Crystal	Symmetry	experiment	Theory	Remark	Result
KNaSb2O4	C2	-	r²SCAN	-	enthalpy of formation -1.62 eV per atom
rhombohedral Li₄NCl	No. 166	-	rev-vdW-DF2	doubtful	directional harmonic mean hole mass ⟨1/mh*⟩⁻¹ 0.970 m_0
wurtzite magnesium oxide	No. 186	MgO (Fm-3m): refractive index 1.74 (mean index); MgO (phase not stated): electronic permittivity 2.95 (optical frequencies)	GGA-PBEsol	-	lowest optical phonon frequency at Γ (imaginary shown as negative) 190.6 cm^-1; average high-frequency dielectric constant 3.064; static refractive index n(0) averaged over directions 1.750; signed birefringence (nε − nω) 0.031
monoclinic ScNbSe₄	No. 12	-	LC-ωPBE	-	calculated direct gap Eg,dir 5.601 eV